First-principles data

BrLaSe (P2$_1$/c)
functional: r²SCAN+rVV10
r2SCAN BTE phonon thermal conductivity κ$_{ph}$ in the direction of poorest heat conduction at room temperature: 0.89 W/m-K
proportion of κ$_{lat}$ due to interband phonon tunnelling at room temperature (r2SCAN with vdW interactions): 13 %
mean relative phonon linewidth at room temperature (dispersion-corrected r2SCAN): 2.5 %
anisotropy factor κ$_{lat}$(max)/κ$_{lat}$(min) at room temperature from the BTE with the r2SCAN meta-GGA: 1.71
Λ$_{50}$ at room temperature (phonon BTE, r2SCAN): 5.7 nm
isotropic average of the lattice thermal conductivity tensor at room temperature without isotopic disorder (phonon Boltzmann equation, r2SCAN meta-GGA): 1.22 W/m-K